First-principles data

Within transition-state theory on HSE06-D3(BJ)//r²SCAN+rVV10 (no better than guessing on published processes), the initial uptake of bis(cyclopentadienyl)dihydridomolybdenum with no inhibitor on model W native-oxide surface (amorphous WO3, 4.1 OH sites/nm²) with respect to amorphous SiO2 (4.1 OH sites/nm²) (gas-phase precursor at a pressure of 10 Pa) (remark: r2SCAN+rVV10 missed its lab check on sticking probabilities; first steps on ideal surfaces, not a film's selectivity; one patch of a glass that a learned potential made; the limits are for a further step that takes 1 s or no time; the slab has a lower form; this approach missed its lab check on selectivity; uptake on SiO2 may be too high) is found to have a lower end of the estimated range of log10 of the oxidised W versus SiO2 uptake-rate ratio at 150 °C of -7.0, a lower end of the estimated range of log10 of the oxidised W versus SiO2 uptake-rate ratio at 250 °C of -0.4, an upper limit of lg(R_W,ox/R_SiO2) at T = 150 °C of 8.0 and an upper limit of lg(R_W,ox/R_SiO2) at T = 250 °C of 1.7.